Simulation summary

formula & symmetry & system & method & volume [Å³ per atom] \\
\hline
orthorhombic CuNiRu & Imm2 & under an applied pressure of 2.5 GPa & SCAN & 11.6 \\
trigonal AlGa7Se5S3 & P3m1 & - & PET-OMat-S+D3(BJ) (machine-learned potential) & 23.4 \\